## LaY3Ti4O12 (Pm, no. 6)
r2SCAN+U results
bulk modulus K: 185 GPa

## MgZr4InN2 (P-6m2, no. 187)
r2SCAN results
bulk modulus K: 120 GPa